formula & symmetry & system & theory & result \\
\hline
tungstenite (tungsten disulfide) & P6$_3$/mmc & Cu dopant on a W site & HSE06 & distance from the Cu atom to its nearest neighbour, S (charge 0) 2.30 Å; displacement of the Cu atom from the lattice site (charge 0) 0.36 Å; distance from the Cu atom to its nearest neighbour, S (charge -1) 2.29 Å; displacement of the Cu atom from the lattice site (charge -1) 0.47 Å; distance from the Cu atom to its nearest neighbour, S (charge -2) 2.29 Å; displacement of the Cu atom from the lattice site (charge -2) 0.48 Å \\
zinc blende cadmium sulfide & F$\bar{4}$3m & Cu dopant on a Cd site & r2SCAN & distance from the Cu atom to its nearest neighbour, S (charge 0) 2.34 Å; displacement of the Cu atom from the lattice site (charge 0) 0.06 Å \\
3R-molybdenum disulfide & - & Cu dopant on a Mo site & r²SCAN+rVV10 & distance from the Cu atom to its nearest neighbour, S (charge -2) 2.28 Å; displacement of the Cu atom from the lattice site (charge -2) 0.57 Å \\